SnW2MoS8 (Pmm2), Ta substituting for W (site 1 of 2), 1 in 4 by rVV10 => density of states within about 0.4 eV of the Fermi level 0.319 states/eV per atom
Zr3Ti2NbN6 (#156), C_N (site 3 of 6), 16.7% C substitution by r2SCAN meta-GGA => density of states within about 0.4 eV of the Fermi level 0.346 states/eV per atom
TaMoS3Se (R3m) by OFR2 => density of states within about 0.4 eV of the Fermi level 0.370 states/eV per atom
AuCu5Sn4 (#1) by DFT (PBEsol) => density of states within about 0.4 eV of the Fermi level 0.313 states/eV per atom
MoNiAl10 (#148), Fe_Ni, 1/4 substitution by DFT (PBEsol) => density of states within about 0.4 eV of the Fermi level 0.489 states/eV per atom
Zr4C3Si (#194) by r2SCAN+D3(BJ)-ATM (remark: doubtful) => density of states within about 0.4 eV of the Fermi level 0.198 states/eV per atom
CaPtGe (#198), Na_Ca, 1/8 substitution by DFT (PBEsol) => density of states within about 0.4 eV of the Fermi level 0.319 states/eV per atom
La2Pt4AlSi3 (#21), Pb_Si (4-fold site), 1/9 substitution by BEEF-vdW => density of states within about 0.4 eV of the Fermi level 0.535 states/eV per atom
HfTa3Nb2N6 (#156) by HISS => density of states within about 0.4 eV of the Fermi level 0.132 states/eV per atom
Pd5S2 (P-1), neutral Pd vacancy (3-fold site), 28-atom cell by DFT (PBEsol) => density of states within about 0.4 eV of the Fermi level 0.616 states/eV per atom
ScSe (#194), (11-20) facet, film thickness 3.7 Å by DFT (PBEsol) => density of states within about 0.4 eV of the Fermi level 0.735 states/eV per atom
Ba2LaCu3O7 (P4mm), C substituting for O (site 3 of 4), 1 in 28 by optB88-vdW => density of states within about 0.4 eV of the Fermi level 0.429 states/eV per atom